DFT (LDA) gives a neutral Si vacancy in Si (Ia-3) (32-atom cell, from the pure elements) (remark: doubtful: it includes the strain energy of another functional's geometry) a formation energy of 2.10 eV. In experiments on Si (Fd-3m), the vacancy formation energy is 3.6 eV (EPR). DFT (LDA) gives a (110)-oriented surface of ZrSnS4 (zirconium tin sulfide) (Imma) (10.2 Å thick) a mean distance to the nearest neighbour of 2.438 Å, a distance between the film's outermost nuclei of 8.569 Å and a shortest distance between two atoms of 2.387 Å. DFT (r2SCAN) gives TaNb5As6 (tantalum niobium arsenide) (P-6m2) a density of states within about 0.4 eV of the Fermi level of 0.242 states/eV per atom. SCAN gives a (111)-cut slab of Rh (rhodium) (film thickness ~11 Å) a work function of 5.16 eV. PET-OMat-S (machine-learned potential) predicts that Mg3PbS3Se3Sn2 (Cm) has a bulk modulus of 52 GPa. PET-OMAD-S+D3(BJ) (machine-learned potential) predicts that GeN4SnZn2 (Pc) has a shear modulus (Hill average) of 76.81 GPa, a Young's modulus (Hill average) of 199.2 GPa, a Poisson's ratio (Hill average) of 0.297, a longitudinal speed of sound in a polycrystal of 6.403 km/s, a transverse speed of sound in a polycrystal of 3.441 km/s and an elastic Debye temperature of 498.2 K. DFT (r2SCAN) predicts that Bi2GeTe4 (R3m) has a hole mass (harmonic mean over directions) of 0.383 m_e. PET-OMAD-S (machine-learned potential) predicts that a neutral aluminum vacancy defect (Vac_Al) in Al2CHf4N (P-3m1) (32-atom supercell, elemental reference states) has a formation energy of 2.53 eV. DFT (r2SCAN) predicts that antimony substituting for silicon (Sb_Si) (site 2 of 2) in α-silicon nitride (1 of 12 replaced) has a net spin moment of the cell of 1 μB and a largest spin moment on one atom of 0.231 μB. DFT (PBEsol) predicts that Ge2O8SiTi (Pmmn) has a formation energy of -2.29 eV/atom. PET-OMat-S (machine-learned potential) predicts that Nb3CN2 (Immm) has a volume of 11.3 Å³/atom. DFT (PBE) predicts that a (10-10)-oriented surface of α-lithium nitride (18.8 Å thick) (remark: doubtful: the cell may not be fully relaxed) has an ionization potential of 2.70 eV.